1. In-Ga-Zn oxide (amorphous, 10:1:1 metal atomic ratio), O atom (bonded to 4 In; 2.74 Å from the defect) at an O vacancy (charge 0; the missing O was bonded to 3 In; nearest metals In at 2.0 Å, In at 2.1 Å, In at 2.3 Å, In at 2.9 Å and Zn at 3.2 Å): LAK on r2SCAN geometries (remark: such values missed their lab check; a learned potential made the glass; it may ionize in a larger cell) C_Q (e²qQ/h) of ¹⁷O 3.88 MHz